DFT results

HSE06 hybrid DFT run on TaMo2 (I4/mmm), neutral Ta vacancy, 27-atom cell, Ta-rich (remark: doubtful: it includes the strain energy of another functional's geometry) finished: formation energy = 5.7 eV
DFT (PBEsol) run on rhombohedral SrSnS3 (R-3) finished: hole mass (harmonic mean over directions) = 1.286 m_e, shear modulus (Hill average) = 18.07 GPa, Young's modulus (Hill average) = 48.86 GPa, elastic constant C11 = 92.78 GPa, elastic constant C12 = 57.46 GPa
SG4 run on Ta4FeRh, film, in (101) orientation,, ~8 Å thick, outermost Fe replaced by Ru finished: density of states within about 0.2 eV of the Fermi level = 1.139 states/eV per atom
HSE06 hybrid DFT run on tetragonal Y5Ag(101) surface (P4/mmm), film 13.6 angstroms in thickness finished: computed band gap = 0.0 eV
r2SCAN-L run on tetragonal Ti2C (dititanium carbide) (I41/amd), sodium at the titanium position (NaTi), substituted fraction x = 1/16 finished: density of states within about 0.4 eV of the Fermi level = 0.615 states/eV per atom
HSE06 hybrid DFT run on tetragonal In2GaAl2Sb5 (I-4m2) finished: formation energy = -0.2 eV per atom
PBEsol+DMFT run on monoclinic Y2Cu2O5(100) surface (C2/m), film 5.7 angstroms in thickness finished: largest lasting moment of a d shell in the paramagnet = 0.708 μB, largest instantaneous moment of a d shell = 0.897 μB
DFT (PBEsol) run on cubic Pu4SbP3 (Pm-3m) finished: density of states within about 0.4 eV of the Fermi level = 3.056 states/eV per atom, spin polarisation near the Fermi level = 96.18 %, shear modulus (Hill average) = 48.91 GPa, Young's modulus (Hill average) = 122.4 GPa, largest spin moment on one atom = 4.651 μB, energy of mixing from PuSb and PuP in the Fm-3m structure = 117.7 meV/atom
optB88-vdW run on rhombohedral Y2Ir3Zn (R-3m), manganese at the iridium position (MnIr), substituted fraction x = 1/12 finished: density of states within about 0.4 eV of the Fermi level = 0.709 states/eV per atom, spin polarisation near the Fermi level = -5.29 %, net spin moment of the cell = 3.223 μB, largest spin moment on one atom = 3.002 μB
DFT (PBEsol) run on orthorhombic HfTi2SiO8 (Cmm2), neutral hafnium antisite on the titanium site (HfTi) (site 1 of 2), supercell size: 48 atoms, reference: pure elements finished: formation energy = -0.9 eV
r2SCAN meta-GGA run on U3Si (I4/mcm), Ge substituting for Si, 25% Ge finished: lattice constant a = 5.970 Å, lattice constant c = 8.557 Å, mean distance from the doped site to its 12 nearest neighbours = 3.021 Å, change in volume per atom = 0.748 %
HSE06 hybrid DFT run on tetragonal IrAl2O6 (P42/mnm), neutral aluminum antisite on the iridium site (AlIr), supercell of 36 atoms finished: density of states within about 0.4 eV of the Fermi level = 0.183 states/eV per atom